Calculated properties

* Ti2AlC (P63/mmc), N trapped at a vacancy of Al: RPBE on rescaled r²SCAN geometries (remark: not checked against measurements) log10 of the vacancies per host atom needed to trap half of the N (100 °C) -3.7, log10 of the vacancies per host atom needed to trap half of the N (400 °C) -2.6, log10 of the vacancies per host atom needed to trap half of the N (800 °C) -2.2